Calculated properties

1. Ti2TaC2 in C2/c: PBEsol average volume per atom 12 Å³/atom
2. Pt1 Ru1 Sc2 in #123: vdW-DF-cx average volume per atom 17 Å³/atom
3. GaVO₄ (gallium vanadate) in #82: PBEsol+U average volume per atom 19 Å³/atom
4. Al1 W2 in #139: PET-MAD-S 1.6 (machine-learned potential) average volume per atom 16 Å³/atom
5. P5 Ta3 in #63: PBEsol (remark: doubtful: this method may have relaxed the cell to another structure than the given one) average volume per atom 17 Å³/atom
6. Ca2 Nb1 O4 in #139: HSE06 average volume per atom 13 Å³/atom
7. Au1 C1 Zr2 in #166: SOGGA average volume per atom 16 Å³/atom
8. Co2 Pb1 Sn3 in #42, at 8 GPa: HSE06 average volume per atom 17 Å³/atom
9. Cu8PdPt in P4/m: MACE-MPA-0 (machine-learned potential) average volume per atom 13 Å³/atom
10. Cu2ZnBr4 in P-42m, at 1.5 GPa: PET-OMAD-S (machine-learned potential) average volume per atom 23 Å³/atom
11. As1 Co2 S2 Sb1 in #4, +2% uniaxial strain along [001]: r2SCAN+rVV10 average volume per atom 16 Å³/atom
12. K1 O2 Sc1 in #129: PBEsol average volume per atom 16 Å³/atom
13. NiCu4 in C2/m: PET-OMat-S (machine-learned potential) average volume per atom 12 Å³/atom
14. S6 Sc1 Y3 in #8: HSE06+D3(BJ) average volume per atom 23 Å³/atom
15. Ba1 Pd2 in #191: HSE06 average volume per atom 26 Å³/atom
16. As3 Sc1 Se6 in #160: r2SCAN+D3(BJ) average volume per atom 23 Å³/atom